First-principles data

Q: What does LDA give for MgCN2 (C2/m) (remark: doubtful: it includes the strain energy of another functional's geometry)?
A: The ΔHf is -0.9 eV/atom.
In the lab, MgCN2 (R-3m) shows a formation enthalpy of -60.3 kcal/mol (298 K).

Task: estimate the GGA-PBEsol result for Zr3NbFe2 intermetallic (P4/mmm).
Answer: ΔHf -0.1 eV/atom